Calculated properties

A surface Co atom (bonded to 9 Co, and to N of the adsorbate; 0.4 Å above the adsorbate-free surface's top heavy atom) beside intact adsorbed SiMe3(NMe2) on adsorbate-free Co(0001) (at a coverage of 1.19/nm²) was studied in PBEsol ΔSCF on r²SCAN+rVV10 geometries (remark: its lab check passed, but had no case like this; its calibration, in a metal, may not carry over; about the mean of a spin-split line), where its cobalt 2p3/2 electron binding energy below the Fermi level after calibration against a single experimental peak equals 778.14 eV.